Computed values

I6 Li1 Na1 Sn2 in R3, No. 146 was studied in r²SCAN+rVV10, where its Li–I nearest-neighbor distance equals 2.97 Å, its Na–I nearest-neighbor distance equals 3.11 Å and its Sn–I nearest-neighbor distance equals 3.13 Å. B2 Fe1 Ni1 O6 in R-3, No. 148 was studied in r²SCAN+U, where its B–O nearest-neighbor distance equals 1.37 Å, its Fe–O nearest-neighbor distance equals 2.00 Å and its Ni–O nearest-neighbor distance equals 2.03 Å. YCoAl in Pnma was studied in r²SCAN, where its Co–Al nearest-neighbor distance equals 2.46 Å and its Y–Co nearest-neighbor distance equals 2.83 Å. Within r²SCAN, Al9 Pd2 Sr3 in Immm, No. 71 is found to have a Pd–Al nearest-neighbor distance of 2.57 Å, a nearest-neighbour Al–Al distance of 2.70 Å and a Sr–Al nearest-neighbor distance of 3.24 Å. Ba4 Bi1 Se2 in I41/amd, No. 141 was studied in r²SCAN+rVV10, where its Ba–Se nearest-neighbor distance equals 3.21 Å and its Ba–Bi nearest-neighbor distance equals 3.47 Å. Ga2 Ir2 Na1 in P4/mbm, No. 127 was studied in r²SCAN, where its Ir–Ga nearest-neighbor distance equals 2.57 Å and its Na–Ga nearest-neighbor distance equals 2.83 Å. Ga2 Mg1 O4 in R3m, No. 160 was studied in r²SCAN, where its Ga–O nearest-neighbor distance equals 1.89 Å and its Mg–O nearest-neighbor distance equals 1.94 Å. Ca2 Ce1 P4 Pa1 in P2/m, No. 10 was studied in r²SCAN, where its Pa–P nearest-neighbor distance equals 2.76 Å, its Ce–P nearest-neighbor distance equals 2.90 Å and its Ca–P nearest-neighbor distance equals 2.92 Å.